Computed values

the reaction CH2C(O)CHC(CH2)O* + O* → CH2C(O)CHC(CH)O* + OH* on Ru(0001) was studied in harmonic transition-state theory on RPBE//rev-vdW-DF2, where its 200 °C forward rate constant per site at unit coverages, log10(k/s⁻¹) equals -6.3, its 300 °C forward rate constant per site at unit coverages, log10(k/s⁻¹) equals -2.9, its 400 °C forward rate constant per site at unit coverages, log10(k/s⁻¹) equals -0.5 and its 300 °C reverse rate constant per site at unit coverages, log10(k/s⁻¹) equals 7.0.
Within PBEsol (partly with r2SCAN force constants) + T-matrix and Boltzmann transport, a P interstitial defect (P_i) in 4H-carborundum (P63mc) (4H, q = +1, without phonon-carrier scattering, n_def = 1×10²⁰ cm⁻³) (remark: the same calculation in r2SCAN missed its lab check on dopants that give free carriers; the defect's scattering is probably a little low; from a small supercell, whose images affect the defect strongly) is found to have a mean defect scattering rate of 2 THz phonons of 1.3 ns⁻¹, a mean defect scattering rate of 3 THz phonons of 11 ns⁻¹, a mean defect scattering rate of 4 THz phonons of 79 ns⁻¹, a mean defect scattering rate of 6 THz phonons of 240 ns⁻¹, a mean defect scattering rate of 8 THz phonons of 170 ns⁻¹ and a mean defect scattering rate of 12 THz phonons of 130 ns⁻¹.
Within PBE0-D3(BJ)//ωB97X-D3(BJ), gaseous ReF5 (name: rhenium pentafluoride) (remark: not checked against measurements) is found to have a vertical ionization energy of 10.66 eV, an AIE of 10.23 eV, a vertical electron affinity EA_v of 2.07 eV, an EA (adiabatic) of 3.20 eV and a vertical detachment energy (VDE) of the anion of 4.04 eV.
Within r2SCAN+rVV10, a C atom (in CH3; bonded to 3 H, and to Si of the surface) of reacted AlMe2(OiPr) (split into C4H10AlO (on Co and Si) and CH3 (on Si)) on clean Si-Co-Si trilayer-terminated CoSi2(111) (areal coverage of 0.91 per square nanometer) (remark: other products may be lower) is found to have a bonded C–H distance of 1.09 Å, an interatomic distance of the C-Si bond (adsorbate to substrate) of 1.89 Å and a perpendicular height above the outermost heavy atom of the adsorbate-free substrate of 1.9 Å.
Within B3LYP-D4/C-PCM with 12 explicit outer waters, [PtCl(OH)(H2O)2] dissolved in water (singlet with a square-planar ligand arrangement) is found to have an average platinum–chlorine bond length of 2.315 Å, a mean Pt–O(hydroxido) bond length of 2.008 Å, a mean Pt–O(H2O) bond length of 2.088 Å, a number of solute–outer water hydrogen bonds with the solute as donor of 4 and a number of H-bonds accepted from outer-shell waters of 4.
Within PBEsol (partly with r2SCAN force constants) + T-matrix and Boltzmann transport, a substitutional Pt impurity at the Al site (Pt_Al) in AlN (aluminium nitride) (defect conc. 1E20/cm³, zero charge, 3 unpaired e⁻, directional avg.) (remark: the same calculation in r2SCAN missed its lab check; leaves out scattering by the defect's spin or reorientation) is found to have a relative reduction in κ_ph (300 K) of 64 % and an additional thermal resistivity at 300 K of 5.7 m K/kW.
An O atom (bonded to 2 In, 1 Ga and 1 Zn at 1.99 to 2.15 Å) in amorphous In-Ga-Zn-O (In:Ga:Zn = 2:1:1) (defect-free quenched configuration #1) was studied in LAK on r2SCAN geometries (remark: such values missed their lab check; a learned potential made the glass), where its oxygen-17 quadrupolar coupling C_Q equals 0.53 MHz.
Within r2SCAN, vacancy-compensated Eu-doped Pca2₁ HfO2, Eu on 6.25% of cation sites and vacancies on 1.56% of O sites (zero stress, single Hf30Eu2O63 SQS, single domain, axis 1 ∥ long axis, axis 3 ∥ P (fluorite reference)) (remark: not checked against measurements) is found to have a piezoelectric coefficient d33 of -1.8 pm/V, a piezoelectric coefficient d31 of -3.5 pm/V, a piezoelectric coefficient d32 of -2.0 pm/V, a piezoelectric coefficient d15 of -3.6 pm/V, a piezoelectric coefficient d24 of 6.5 pm/V and a clamped-film piezoelectric coefficient d33,f along c of -3.44 pm/V.
the gas-phase dissociative ionization e⁻ + Fe(C2Me2)(CO)3 → Fe(C2Me2)(CO)2⁺ + CO + 2 e⁻ (C2Me2: 2-butyne) was studied in r2SCAN-D4//ωB97X-D3(BJ) (remark: not checked against measurements), where its thermochemical threshold E_th(0 K) equals 8.95 eV.
An H atom (neighbours In at 2.27 Å (which has 4 O), In at 2.35 Å (6 O); nearest O at 2.10 and 2.27 Å) with the most spin in its sphere at interstitial H (charge 0; as H on metal; nearest metals In at 2.3 Å, Ga at 2.3 Å, In at 2.4 Å, Ga at 2.4 Å and Ga at 2.9 Å) in amorphous In-Ga-Zn-O (In:Ga:Zn = 2:2:1) was studied in r2SCAN (remark: a learned potential made the glass; this form is never the stable one in HSE06), where its one-third of the trace of the ¹H hyperfine tensor equals 1174 MHz, its principal hyperfine parameter A_ii of ¹H (smallest in magnitude) equals 1170 MHz, its intermediate-magnitude principal value of the ¹H hyperfine tensor equals 1174 MHz and its strongest principal hyperfine coupling to the hydrogen-1 nucleus equals 1179 MHz.
TaNF3 on N-terminated ε-TaN(10-11) was studied in rev-vdW-DF2, where its net Bader charge of the adsorbate equals -0.93 e, its adsorption-induced work function shift Δφ for a surface area of 1.12 nm² per adsorbate equals 0.57 eV and its ω_max of the adsorbate (harmonic) equals 753 cm⁻¹.
Within r2SCAN-D4//ωB97X-D3(BJ), a reaction intermediate along the gas-phase insertion pathway from HfF4 and SiCl2 to Hf(SiCl2F)F3 (spin multiplicity 1, containing both the breaking and the forming bonds) (remark: not checked against measurements) is found to have an enthalpy relative to the separated reactants at 298 K of -98.8 kJ/mol.
An inhibitor layer of hexanethiol (bound by HexSH + OH* → C6H13S* + H2O) on amorphous SiO2 with 4.1 OH per nm² (1.45 nm² cell, 0.7 molecules per nm²) was studied in r2SCAN+rVV10 (remark: one patch of a glass that a learned potential made; the slab has a lower form; this layer may not form), where its fraction of the surface shadowed by the molecules' van der Waals spheres equals 0.32, its diameter of the widest gap between adsorbed molecules equals 7.5 Å and its mean h_top of the molecules, measured from the surface equals 1.1 Å.
wz-GaN with a cation-site Sc concentration of 50% ((0001) film, -3% epitaxial strain, one Ga24Sc24N48 SQS supercell, single-domain state) was studied in LDA (remark: the same calculation in r2SCAN+rVV10 missed its lab check), where its effective d33 of a film clamped by its substrate, along the film normal equals 6.85 pm/V.
Within PBEsol, Ruddlesden-Popper Sr2TiO4 with 4 Sr replaced by Ba per 4 formula units (lowest arrangement found, stress-free, space group P4/nmm, the ideal Ruddlesden-Popper cell's axes a ≤ b, single domain at 0 K and fixed strain) (remark: the same calculation in r2SCAN+rVV10 missed its lab check) is found to have a secant permittivity along b between ±1 MV/cm of 123, an induced polarisation along the b axis at 1 MV/cm of 10.82 μC/cm² and an energy storage density at 1 MV/cm along b of 4.36 J/cm³.
the (212) twin boundary in rutile TiO2 was studied in r2SCAN (remark: not checked against measurements; may depend on the cell's size), where its work of separation per unit area equals 1.50 J/m^2.
A surface W atom (bonded to H and 10 W; level with the adsorbate-free surface's top heavy atom; one of 6 alike) beside reacted AsH3 (split into As (on W) and 3 × H (on W)) on clean W(110) (areal coverage of 0.88 per square nanometer) was studied in r2SCAN ΔSCF on r2SCAN+rVV10 geometries (remark: its lab check passed, but had no case like this; other products may be lower), where its W 4f7/2 core-level binding energy relative to E_F (calibrated against one experimental peak) equals 31.19 eV, its W 4f7/2 core-level shift with respect to the substrate line equals -0.20 eV, its initial-state contribution to the substrate-referenced tungsten 4f7/2 binding-energy shift equals -0.09 eV and its final-state (screening) contribution to the W 4f7/2 binding energy shift from the substrate line equals -0.11 eV.
Within HSE06 on r2SCAN geometries, an In atom (bonded to 5 O; 3.33 Å from the defect) at interstitial H (charge -1; as H on metal; nearest metals In at 1.8 Å, Zn at 1.9 Å, Ga at 2.7 Å, In at 2.9 Å and In at 3.3 Å) in amorphous In-Ga-Zn-O (In:Ga:Zn = 3:1:1) (remark: such values missed their lab check, which had only other elements; a learned potential made the glass; usually not the lowest form at this charge) is found to have a ¹¹⁵In C_Q of -113 MHz.
a cubic MgO (110) slab model (rock salt, Fm-3m, 16 cation layers, no substrate) (clean surface) was studied in r2SCAN+rVV10 (remark: not checked against measurements), where its surface formation energy (mean of both faces) equals 2.70 J/m^2, its energy relative to the bulk rock salt (Fm-3m) phase equals 261.5 meV per cation and its absolute value of the vacuum-level discontinuity across the film equals 0.00 eV.
a bilayer van der Waals heterostructure of SnS2 on GaS with parallel AbbA CaB stacking (site order bottom to top, uppercase = anion, coherently strained layers) was studied in rev-vdW-DF2 with spin-orbit coupling (remark: not checked against measurements), where its VBM relative to the vacuum level above (at 0.25 of the way from Γ to K) equals -6.298 eV, its layer 1 character of the valence-band maximum (bottom layer = 1) equals 90 %, its layer 2 character of the valence-band maximum (bottom layer = 1) equals 10 %, its E_CBM(M) − E_vac (top side) equals -5.434 eV, its layer 1 contribution to the CBM (layers counted from the bottom) equals 2 % and its layer 2 contribution to the CBM (layers counted from the bottom) equals 98 %.
Within PBEsol ΔSCF on r2SCAN+rVV10 geometries, a C atom (in CH3O3S; bonded to 3 H and S) of the adsorbed product of the step OH* + MeSO3H → O3SMe* + H2O on hydroxylated (0001) surface of wurtzite ZnO with 5.6 bridging OH groups per nm² (areal coverage of 0.92 per square nanometer) (remark: not checked against measurements; the slab has an unscreened polarization field; the product may have lower forms) is found to have a C 1s core-level shift relative to C bonded to 3 H and S in gas-phase MeSO3H of -2.13 eV.
Interstitial C in beta-Si3N4 (P63/m) (net spin 2 μB at charge 0 and 1 μB at charge -1) was studied in r2SCAN (remark: such values missed their lab check), where its energy released on relaxing charge state 0 from the equilibrium geometry of charge state -1 to its own equals 1.39 eV, its S (q = 0, from the q = -1 geometry) equals 30, its effective phonon energy ħΩ in charge state 0, along the 0/-1 configuration coordinate equals 42 meV, its energy released on relaxing charge state -1 from the equilibrium geometry of charge state 0 to its own equals 1.31 eV, its S (q = -1, from the q = 0 geometry) equals 21 and its effective phonon energy ħΩ in charge state -1, along the 0/-1 configuration coordinate equals 57 meV.
Within ωB97M-V//ωB97X-D3(BJ), gaseous SiHClBr2 (name: dibromochlorosilane) is found to have a proportion of Br 4p character in the vertically ionised molecular orbital of 94 %, a proportion of Cl 3p character in the vertically ionised molecular orbital of 5 % and a hole-orbital RMS radius (vertical ionisation) of 2.2 Å.
a shorted capacitor of wurtzite Al0.67Sc0.33N (0001) between Ti-ended TiN(111) electrodes (8 cation planes thick, ordered alloy with zigzag chains of the rarer cation, rock-salt TiN strained to fit the film, abrupt single-domain model, with 1/3 N removed for each outermost cation at its top interface, polarized toward the top interface) was studied in HSE06 band edges on the r2SCAN+rVV10 line-up (remark: this method missed its lab check; the electrode is strained by up to 5.6%), where its E_C − E_F at the interface that the polarisation points away from equals 0.96 eV, its φ_Bn at the interface where P points from the film into the electrode equals 0.94 eV, its p-type SBH (polarization away from the interface) equals 3.24 eV and its hole barrier Φ_h at the interface with positive bound polarization charge equals 3.25 eV.
The (110) surface of CuAl2 (I4/mcm) (outer planes as cut: Al2/Al/Cu2/Al at depths of 0.0/1.4/2.1/2.9 Å, axes: 6.0 × 6.0 × 4.9 Å) was studied in rev-vdW-DF2 (remark: not checked against measurements), where its surface formation energy (at mid-range chemical potentials) equals 1.16 J/m^2, its surface formation energy (Al-poor limit) equals 1.18 J/m^2 and its surface formation energy (Al-rich limit) equals 1.14 J/m^2.
Within rev-vdW-DF2, CHCC adsorbed on the Al/Co-terminated CoAl(110) surface (remark: this method missed its lab check) is found to have a reaction energy of formation from gaseous CH4 and gaseous H2 of 4.39 eV.
Within rev-vdW-DF2, the reaction of adsorbed RhCl3 with adsorbed AlH2 to form adsorbed AlH2Cl and RhCl2 on Rh(111) (remark: this method missed its lab check; a bond is so stretched that an adsorbate may be little more than its pieces; only an estimate, as no saddle converged) is found to have an energy barrier measured from the isolated adsorbed reactants of 0.10 eV.
Ir(CH3CH(CH2)CH3)F5* → IrF5* + CH3CH(CH2)CH3* on the Al/Ir-terminated IrAl(110) surface was studied in harmonic transition-state theory on r2SCAN+rVV10//rev-vdW-DF2 (remark: the same calculation in rev-vdW-DF2 missed its lab check on barriers; a bond is so stretched that an adsorbate may be little more than its pieces; the barrier may be far too high, as the path may not begin at the reactant's lowest pose; only an estimate, as no saddle converged), where its 200 °C forward rate constant, log10(k/s⁻¹) equals 5.2, its 300 °C forward rate constant, log10(k/s⁻¹) equals 6.4 and its 400 °C forward rate constant, log10(k/s⁻¹) equals 7.3.
Within r2SCAN, the interstitial O2 molecule in InGaZnO4 (amorphous, 270 K/ps cooling) (q = 0, molecular O2 (S = 1), no metal–O bonds) (remark: a learned potential made the glass) is found to have an O–O bond length of 1.205 Å, an ω_max of the defect (harmonic, host fixed) of 1598 cm⁻¹ and a mean Bader atomic charge Q_B of the specified O atoms of -0.03 e.
Within ωB97M-V//ωB97X-D3(BJ), gas-phase NiHCl fragmenting into NiH and atomic chlorine (remark: not checked against measurements) is found to have a bond dissociation energy at 0 K of 3.38 eV.
Within transition-state theory on HSE06-D3(BJ)//r2SCAN+rVV10, MoCl5 adsorbed on a full inhibitor layer of 1,2,4-triazole (bound by triazole + OH* → C2H2N3* + H2O; 2.7 per nm²), less one molecule per cell, on a-Al2O3 with an OH site density of 7.2 sites/nm² (in-plane cell area 1.11 nm², pressure of the gas 10 Pa) (remark: not checked against measurements; one patch of a glass that a learned potential made; the slab has a lower form; with estimated vibrations) is found to have a log10 of the equilibrium fractional coverage by the intact molecule at 400 °C, ignoring reactions of -0.3.
Within r2SCAN + Boltzmann transport with a constant mean free path, AgLuSn (P63mc) (r2SCAN-optimized geometry) (remark: this method missed its lab check; the mean Hall coefficient's sign depends on the scattering that is assumed; the bands' parts of the mean Hall coefficient nearly cancel, so unequal scattering could change even its sign; so anisotropic that a polycrystal's value can lie far from the mean) is found to have an ordinary R_H at 295 K (H ∥ a, low-field limit, negative if electron-like) of -19.5 ×10⁻¹⁰ m³/C, an ordinary Hall coefficient R_0 in the low-field limit (T = 295 K, H ∥ c, negative for electrons) of 0.848 ×10⁻¹⁰ m³/C and an ordinary ⟨R_H⟩ (295 K, B → 0, orientation average) of -12.7 ×10⁻¹⁰ m³/C.